Calculated properties

sinoite (Si2N2O), defect pair of a phosphorus substitutional on silicon and a phosphorus substitutional on silicon, charge -1, spin 1/2, about C1 symmetry, nucleus: O with 1 P at 1.62 Å and 1 Si at 1.64 Å, 1.62 Å from the atom with the most spin by HSE06 (remark: this charge is never the stable one) => p-projected spin magnetization within the atom's PAW sphere 0.059 electrons
cleavage of the Si–O bond of Si(CH3)(OH)2–OSi(OH)3, a molecular model of a low-κ organosilicate dielectric, by HF together with HCl in water, 3 additional explicit water molecules, 1 M preassociated etchant, associative pathway by ωB97M-V/C-PCM//B3LYP-D4 (remark: this method missed its lab check; in ωB97M-V/SMD it lies below a neighboring minimum, so is no barrier from that side) => relative Gibbs energy of TS3 (Si-O scission and H transfer, 25 °C, separated reactants = 0) 29.6 kJ mol⁻¹
amorphous Ga-Zn oxide (Ga:Zn = 1:2), O atom (bonded to 1 Ga and 3 Zn; 2.87 Å from the defect) at interstitial H (charge -1; as a hydroxyl; nearest metals Ga at 2.3 Å, Zn at 2.4 Å, Zn at 2.6 Å, Zn at 2.7 Å and Zn at 3.0 Å) by r2SCAN (remark: not checked against measurements; a learned potential made the glass; metals trap two of the electrons, and in HSE06 such forms are almost never as stable as charge +1; includes a lasting rearrangement of the glass; without the cell's charged background, about 0.2 eV higher per unit of positive charge; with the core hole its sign may differ) => O 1s XPS binding energy shift (initial-state approximation) referenced to the mean of all O sites in the defect-free film 0.04 eV, O 1s binding energy shift in the initial-state approximation, relative to the same atom without the defect 0.26 eV
gas-phase dissociation V(SiMe3)Cl3⁺ (rearranged) → VCl3 + SiMe3⁺ by ωB97M-V//ωB97X-D3(BJ) (remark: not checked against measurements) => ΔE_diss(0 K) 1.28 eV
monoclinic HfO2 (space group P21/c), defect pair of a scandium substitutional on hafnium and a tungsten substitutional on hafnium, charge +2, spin 1/2, about C1 symmetry, nucleus: W with 7 O at 1.85 to 2.25 Å, part of the defect, 3.66 Å from the atom with the most spin by PBEsol on HSE06 geometries (remark: transition-metal guests' couplings missed their lab check; the isotropic part lacks core polarization) => anisotropic ¹⁸³W hyperfine coupling constant b (A∥ = a + 2b) 0.17 MHz
interstitial H in amorphous In-Ga-Zn oxide (In:Ga:Zn = 4:2:3), 168-atom sample no. 4 by DD-PBE0 + transition-state theory with r²SCAN prefactors (remark: a learned potential made the glass; the activation energy is too high, to judge by measurements) => log10 of the Arrhenius prefactor of the diffusivity in cm²/s for charge +1 between 100 and 400 °C -0.3
the gas-phase silylation InCl3 + Si2Cl6 → In(SiCl3)Cl2 + SiCl4 by PW6B95-D3(BJ)//ωB97X-D3(BJ) (remark: not checked against measurements) => activation enthalpy at 298 K relative to the separated reactants on the singlet surface 122.7 kJ mol⁻¹
SiHCl3* dissociation to SiCl3* + H* on the (10-12) face of Si-terminated TaSi2 carrying 7.9 CH3O per nm², simulation cell of 1.53 nm² in the surface plane by harmonic transition-state theory on rev-vdW-DF2 (remark: this method missed its lab check on clean surfaces' barriers; the surface itself rearranges; the layer rearranges into a lower form than its reference; an adsorbed state may be short-lived; the layer has a lower arrangement that the search missed; counts from the reactant's rearranged layer; the search may have missed a lower arrangement of the layer; may include a further rebuilding of the surface; the barrier may be too low, as DFT didn't follow the whole path; may be too fast, as any rise to the separated fragments isn't counted) => log10 of the forward rate coefficient in s⁻¹ at 200 °C 7.9, log10 of the forward rate coefficient in s⁻¹ at 300 °C 8.8, log10 of the forward rate coefficient in s⁻¹ at 400 °C 9.5
elementary step HCOOH* → CHOH* + O* on the Rh(111) surface precovered by 2.5 Me-amd nm⁻², 1.57 nm² cell, Me-amd: N,N'-dimethylacetamidinate by rev-vdW-DF2 (remark: this method missed its lab check on clean surfaces' barriers; the barrier may be too high, as the path starts above the reactants' lowest state; the clean surface's value is doubtful; the clean surface's cell may differ in width) => ΔE_a,app (covered − clean), with gas-phase reference states -0.12 eV
C_O + F near the interface of amorphous SiO2 on amorphous InGaZnO4, 1.7 Å from interface 1 on the amorphous InGaZnO4 side by HISS (remark: one site in one model; includes a wider rearrangement of the stack; an unsure charge correction; the passivant doesn't stay bonded at the defect; not checked against measurements) => dissociation energy for release of a free F atom, defect charge q = +4 in both initial and final states 2.09 eV
Mo at the coincidence boundary between Ru (0001) and hexagonal wurtzite AlN (000-1) terminated by N, areal solute density 1/0.76 nm⁻², commensurate 4:3 surface cells, θ = 30°, ε(AlN) = 0.5%, 0.5% by r2SCAN (remark: this method missed its lab check; an idealized interface, with no sites tried inside the AlN; includes a transfer of charge that parted faces wouldn't have) => change in Griffith work of interfacial separation per solute atom (Rice-Wang, negative if embrittling), solute on the AlN fracture surface -0.70 eV, solute-induced change in the work of separation per unit area, with the solute left on the AlN fracture surface -0.15 J/m2
HfSiO4 (space group I41/amd), Na on Si's site, with the pure elements as reservoirs by r²SCAN with HSE06 band edges (remark: not converged with the cell's size; an unsure finite-size correction; not checked against measurements) => formation energy ΔE_f with the Fermi level at the center of the bandgap 8.24 eV, q minimizing the formation energy E_f(q) at E_F = E_g/2 above the VBM -3 e
gaseous PMe2(SMe), name: (methanethiolato)dimethylphosphine by binary-encounter-Bethe (BEB) theory on G0W0 levels//ωB97X-D3(BJ) (remark: not checked against measurements) => electron-impact TICS at 70 eV 17.9 Å², electron-impact TICS at 100 eV 16.9 Å², electron-impact TICS at 200 eV 12.8 Å², electron-impact TICS at 500 eV 7.25 Å², electron-impact TICS at 1000 eV 4.33 Å²
aqueous conversion of [Ba(NH3)(OH)(H2O)6]⁺ (distorted dodecahedral, singlet) to [Ba(NH3)(OH)(H2O)5]⁺ (capped octahedral, singlet), stoichiometry completed with H₂O(l) by r²SCAN-D4/SMD//B3LYP-D4 with no outer waters (remark: not checked against measurements) => standard Gibbs energy change at 25 °C 18.7 kJ mol⁻¹
clean (2×2)-reconstructed InN(0001) with indium adatoms, reaction Al(CH3)3(g) → Al(CH3)2* + CH3* (dissociative adsorption; Al(CH3)2 goes to the In rest atom and CH3 to the In adatom) at an adatom and the nearest rest atom (bare In and bare In), 1.30 nm² slab cell by r²SCAN+rVV10 => ΔZPE‡ (transition state minus adsorbed state) -0.03 eV, change in the transition-state energy on including ZPE, versus separated reactants -0.01 eV, zero-point vibrational contribution to ΔE_ads in the pre-reaction state 0.01 eV, ΔE_ZPE of the product state, referenced to the separated reactants -0.01 eV
Br–Si(100)(2×1) with one Si–Br bond per dimer atom, Cl atom (in Cl2MoO2; bonded to Mo; one of 2 alike) of reacted MoO2Cl2 (turned into BrCl2MoO2 (with Br from the slab, on Si)), surface coverage 0.85 nm⁻² by PBEsol ΔSCF on r²SCAN+rVV10 geometries (remark: not checked against measurements; other products may be lower; less sure, as electrons probably drifted into a level that the hole pulls down) => Cl 2p3/2 binding energy minus that of Cl bonded to Mo in gaseous MoO2Cl2 -3.11 eV
hexagonal La2O3 (space group P-3m1), defect pair of an aluminum substitutional on lanthanum and a zirconium substitutional on lanthanum, charge 0, spin 1/2, about Cs symmetry, nucleus: O with 1 Al at 1.78 Å, 1 Zr at 2.34 Å and 2 La at 2.51 Å, 2.34 Å from the atom with the most spin by HSE06 (remark: this charge is never the stable one) => p-projected spin magnetization within the atom's PAW sphere 0.008 electrons
O interstitial at SiO2/4H-SiC interfaces on the two polar faces, 3.1 Å into the amorphous SiO2 from interface 1, the Si face, (0001), of 4H-SiC against SiO2, bonded to 1 O + 1 Si at charge 0, bonded to 2 Si at charge -2 by HSE06 (remark: one site in one model; this method missed its lab check) => thermodynamic charge-state transition energy (0/-2) measured from the valence band top of 4H-SiC 1.40 eV, 0/-2 defect level measured down from the conduction-band bottom of 4H-SiC 1.73 eV, E_t − E_v (0/-2), a-SiO2 3.70 eV, thermodynamic transition level (0/-2), energy below the conduction band minimum of amorphous SiO2 3.78 eV
(101)-oriented alpha-cristobalite SiO2 with 4.9 Q3 Si-OH surface sites per nm², band of the antisymmetric C-H stretch of CH3 bonded to Si (4 modes per cell) at the reacting site after the step O-H* + SiMe3(NEt2) → O-SiMe2(NEt2)* + CH4, lateral cell size 1.6 nm² by rev-vdW-DF2 (remark: the product may have lower forms) => average length of the stretching bonds 1.103 Å
amorphous In-Ga-Zn oxide (In:Ga:Zn = 2:1:1), O atom (neighbours Ga at 1.82 Å (which has 4 O), In at 2.10 Å (5 O), In at 2.17 Å (6 O)), defect-free, quenched sample 5, 1 eV broadening, energy scale calibrated to ZnO's measured peak by LAK with a full core hole on r²SCAN geometries (remark: not checked against measurements; a learned potential made the glass) => O K-edge XANES peak height (absolute cross section, peak 1 of 2) 1.26 Mb, cross section at the 2nd of 2 maxima in the O K-edge NEXAFS 0.82 Mb
tetragonal niobium nitride Nb4N3 (space group I4/mmm), vacancy-mediated rhenium diffusion, substituting for Nb, as a complex with a vacant Nb site by optB86b-vdW on r²SCAN geometries (remark: not checked against measurements; activation energies built on it missed their lab check) => E_m in the (001) plane 3.58 eV, upper bound on the 3D migration barrier 4.73 eV, highest transition-state energy among the impurity hops, referenced to the ground-state impurity–vacancy complex 3.58 eV
rutile GeO2 (space group P42/mnm), copper substitutional on germanium, charge -2, spin 1/2, about C2h symmetry, nucleus: Cu with 6 O at 1.95 to 2.05 Å, part of the defect and with the most spin by r²SCAN on HSE06 geometries (remark: transition-metal guests' couplings missed their lab check; the orbital term is left out, and may be large) => dipolar ⁶³Cu hyperfine coupling A_dip (A∥ = A_iso + 2A_dip) 254 MHz
zinc-blende ZnSe (space group F-43m), vacant selenium site, ground-state configuration in each charge state by HSE06 (remark: not checked against measurements) => relaxation volume in charge state 0 -23.4 Å^3, formation energy sensitivity to equibiaxial tensile strain in the (001) plane for the defect with charge 0, ∂E_form/∂ε 77 meV/%, minimum ∂E_form/∂ε over orientations, uniaxial tension along [110] with lateral relaxation, charge state 0 13 meV/%, strain derivative of the defect formation energy for uniaxial stress along [110] (tensile strain positive), charge state 0, maximum over defect orientations 64 meV/%
Ni at the coincidence interface of Ru(0001) with TiN(001), one solute atom per 1.01 nm², matched at 16:11 surface cells, rotated by 4.3°, TiN strained by 3.1% and -0.2% by r2SCAN (remark: not checked against measurements; an idealized interface, with no sites tried inside the TiN) => lowest segregation energy, referenced to a substitutional site in bulk Ru (negative values favour segregation) -1.22 eV
amorphous In-Ga mixed oxide with a molar In-to-Ga ratio of 1:5, In atom (with a share of the trapped electrons; neighbours O at 2.17, 2.22, 2.24, 2.31 and 2.31 Å; nearest metal Ga at 2.66 Å; 3.66 Å from the defect) at interstitial H (charge -1; as a hydroxyl; nearest metals Ga at 2.4 Å, Ga at 2.6 Å, Ga at 2.7 Å, Ga at 2.7 Å and Ga at 2.8 Å) by LAK ΔSCF on r²SCAN geometries (remark: not checked against measurements; a learned potential made the glass; metals trap two of the electrons, and in HSE06 such forms are almost never as stable as charge +1; without the cell's charged background, about 0.2 eV higher per unit of positive charge) => In 3d core-level shift (CLS) from the mean In binding energy in the pristine film -0.32 eV
bilayer of a-Al2O3 on top of a-In3GaZn2O8, Al atom (bonded to 4 O at 1.71 to 1.84 Å; 2.7 Å from the defect's centre; 0.2 Å into the amorphous In3GaZn2O8 from the interface) at an O vacancy (charge +2; 1.2 Å into the amorphous Al2O3 from the interface) in a stack by r²SCAN ΔSCF on HSE06 geometries (remark: atoms' shifts narrowly missed their lab check; one small model of the interface; includes a wider rearrangement of the stack; the frozen core made Al's shifts 12% off in test molecules) => Al 2p core-level shift (CLS) referenced to the same atom in the defect-free cell 0.48 eV
near-interface B–H complex (B on the Si site) in Si3N4/Si(001), z = 0.7 Å into Si, with z = 0 at interface 1 by HSE06 (remark: one site in one model; this method missed its lab check) => Fermi-contact term A_iso for Si-29, atom of highest spin density, q = +1 -261.9 MHz
amorphous phase of In-Ga-Zn-O with 1:3:2 cation stoichiometry, O atom (of those within 4 Å) whose 1s level changes most at an O vacancy holding one H (charge -1; with two electrons trapped on metals) by r2SCAN (remark: such values missed their lab check; a learned potential made the glass; some sites may ionize in a larger cell; some sites aren't minima in HSE06; some sites include a lasting rearrangement of the glass; most sites are probably less stable than at charge +1) => unsigned ¹⁷O QCC (C_Q), avg. of the 3 O(1 In, 2 Ga) sites 4.75 MHz, mean magnitude of the nuclear quadrupole coupling constant C_Q of ¹⁷O over the 3 sites bonded to 1 In, 1 Ga and 1 Zn 4.48 MHz
alpha-GaN, defect pair of an aluminum substitutional on gallium and a nitrogen self-interstitial, charge +2, C1 symmetry, local vibrational mode: the 8th highest of 8, in a phonon gap by r2SCAN => fractional contribution of the defect's aluminum atom to the kinetic energy of the mode 0.45, mode kinetic energy fraction on N at 1.86 Å from the defect's Al 0.08, mode kinetic energy fraction on N at 1.85 Å from the defect's Al 0.08, fractional contribution to the mode kinetic energy from a Ga atom in the neighbourhood of the defect 0.08, angle between the c axis and the displacement of the defect Al atom 84 degrees
2H-AlN, rhenium substitutional on aluminum, S = 5/2 center, net charge -1, symmetry ~C3v by PBEsol on HSE06 geometries => sum of Al atomic spin populations 0.60 electrons, sum of N atomic spin populations 1.24 electrons, sum of Re atomic spin populations 3.16 electrons
adsorbate-free In2O3(111) in the bixbyite structure, C atom (bonded to 3 F and C; one of 2 alike) of intact adsorbed hexafluoroacetylacetone (enol), surface coverage 0.56 nm⁻² by HSE06 ΔSCF on r²SCAN+rVV10 geometries (remark: its lab check passed, but had no case like this) => C 1s BE (vs. E_vac of the adsorbate-free surface, one-point calibration to experiment) 297.20 eV
amorphous InGaZnO4 generated with a cooling rate of 3 K/ps, O atom (bonded to 4 In; 3.68 Å from the defect) at an O vacancy holding one H (charge -1; as H on metal; the missing O was bonded to 2 In and 2 Zn; nearest metals In at 1.7 Å, Zn at 1.9 Å, In at 2.1 Å, Zn at 2.4 Å and Ga at 3.4 Å) by r2SCAN (remark: such values missed their lab check; a learned potential made the glass; it may ionize in a larger cell; metals trap two of the electrons, and in HSE06 such forms are almost never as stable as charge +1; the sign means little, as η is near 1) => ¹⁷O quadrupole coupling constant (C_Q) 1.52 MHz, quadrupolar asymmetry 0.96